First-principles data

Formula; Space group; Method; Remark; Result
MgCa3C6; Pm, monoclinic; PBEsol; -; "mean electronic dielectric constant ε∞ 6.340; long-wavelength index of refraction (isotropic average) 2.518"
La2YLu3O9; P3m1; r2SCAN+D3(BJ); -; "mean electronic dielectric constant ε∞ 4.325; long-wavelength index of refraction (isotropic average) 2.080"
BaSb2B2O7; R32, rhombohedral; PBEsol; -; "mean electronic dielectric constant ε∞ 4.364; long-wavelength index of refraction (isotropic average) 2.089; birefringence n∥ − n⊥ relative to the optic axis -0.304"
MgAs2; Pna21, orthorhombic; PBEsol; -; "mean electronic dielectric constant ε∞ 9.402; long-wavelength index of refraction (isotropic average) 3.066"
ZrSeHI; R3m, rhombohedral; HLE16; -; "mean electronic dielectric constant ε∞ 7.949; long-wavelength index of refraction (isotropic average) 2.819"
Ba2CP2Br2; C2/m; PBEsol; -; "mean electronic dielectric constant ε∞ 4.867; long-wavelength index of refraction (isotropic average) 2.206"
SnCa4GeTe6; C2/m, monoclinic; PBEsol; doubtful; "mean electronic dielectric constant ε∞ 12.88; long-wavelength index of refraction (isotropic average) 3.588"
SnCsSb; P63mc, hexagonal; PBEsol; doubtful; "mean electronic dielectric constant ε∞ 12.19; long-wavelength index of refraction (isotropic average) 3.491"
TlLi2AsSe3S; Cm, monoclinic; PBEsol; doubtful; "mean electronic dielectric constant ε∞ 9.038; long-wavelength index of refraction (isotropic average) 3.006"
Sr4PoS3; Pm-3m; PBEsol; -; "mean electronic dielectric constant ε∞ 5.427; long-wavelength index of refraction (isotropic average) 2.330; birefringence n∥ − n⊥ relative to the optic axis 0.000"
yttrium indate; Pnma, orthorhombic; PBEsol; -; "mean electronic dielectric constant ε∞ 4.664; long-wavelength index of refraction (isotropic average) 2.160"
TlNa2PO4; I-42m, tetragonal; PBEsol; -; "mean electronic dielectric constant ε∞ 3.433; long-wavelength index of refraction (isotropic average) 1.853; birefringence n∥ − n⊥ relative to the optic axis 0.015"
CdZnK6H10; I-42m, tetragonal; PBEsol; -; "mean electronic dielectric constant ε∞ 3.159; long-wavelength index of refraction (isotropic average) 1.777; birefringence n∥ − n⊥ relative to the optic axis 0.022"
Ni2TiHfSi2; P-4m2, tetragonal; PBEsol; doubtful; "mean electronic dielectric constant ε∞ 20.72; long-wavelength index of refraction (isotropic average) 4.552"
AgLi2AsS4; I-42m, tetragonal; GAM; -; "mean electronic dielectric constant ε∞ 5.009; long-wavelength index of refraction (isotropic average) 2.238; birefringence n∥ − n⊥ relative to the optic axis -0.126"
CdTl2GeS4; I-42m, tetragonal; PBEsol; doubtful; "mean electronic dielectric constant ε∞ 8.269; long-wavelength index of refraction (isotropic average) 2.876"
NaAg3ZrSe3S; R3m; PBEsol; -; "mean electronic dielectric constant ε∞ 5.908; long-wavelength index of refraction (isotropic average) 2.431"
Zn2Be2TeS3; Cm, monoclinic; PBEsol; -; "mean electronic dielectric constant ε∞ 6.421; long-wavelength index of refraction (isotropic average) 2.534"
CdMgCa4P2As2; Cm, monoclinic; PBEsol; -; "mean electronic dielectric constant ε∞ 9.559; long-wavelength index of refraction (isotropic average) 3.092"
BaSrZn2O4; Amm2; PBEsol; -; "mean electronic dielectric constant ε∞ 4.454; long-wavelength index of refraction (isotropic average) 2.110"
NbTa2KRb2O9; P3m1, trigonal; PBEsol; -; "mean electronic dielectric constant ε∞ 5.518; long-wavelength index of refraction (isotropic average) 2.349; birefringence n∥ − n⊥ relative to the optic axis -0.050"
Hg4N2ICl; P63/mmc, hexagonal; PBEsol; doubtful; "mean electronic dielectric constant ε∞ 5.602; long-wavelength index of refraction (isotropic average) 2.367"
InRhZrMg; F-43m, cubic; PBEsol; doubtful; "mean electronic dielectric constant ε∞ 23.15; long-wavelength index of refraction (isotropic average) 4.811"
Ga3AlO4; C2, monoclinic; AK13; -; "mean electronic dielectric constant ε∞ 4.012; long-wavelength index of refraction (isotropic average) 2.003"